We ran transition-state theory on r²SCAN+rVV10 on the reaction O-H* + SiH3(NiPr2) → O-SiH3* + HNiPr2 (SiH3(NiPr2) = (diisopropylamino)silane) on SiOCH model surface of methylated a-SiO$_{2}$ (2.8 Si-CH$_{3}$/nm², 1.4 OH/nm²) (1.45 nm² cell, gas at 10 Pa) (remark: this method missed its lab check on sticking probabilities; one patch of a glass that a learned potential made; the slab may have a lower form) and found that its Arrhenius E$_{a}$ of the reaction from the adsorbed state at 250 °C is 0.37 eV, its log10 of the frequency factor for reaction of the adsorbed molecule in s⁻¹ at 250 °C is 11.8, its log10 k$_{fwd}$ (k$_{fwd}$ in s⁻¹, adsorbed reactant) at 250 °C is 8.2, its log10 of the rate constant of the reverse reaction in s⁻¹ at 250 °C is 3.8 and its log10 of the reaction probability per impingement at T = 250 °C is -4.1.